## manganotapiolite (manganese(II) tantalate)
r2SCAN+U results
mass per unit volume: 8.00 g cm⁻³
measured: MnTa2O6 (tantalite, Pbcn): density = 8.1 g/cm³

## Cs2CoO3 [P21/m]
r2SCAN+U results
mean atomic volume: 24.0 Å^3/atom